First-principles data

formula  space group  theory  extinction coefficient κ of the film at a wavelength of 248 nm  248 nm refractive index (RI) of the film
Nb2Bi4SrO11Te  Pmc21  r2SCAN with the gap of HSE06, with independent particles  1.71  2.90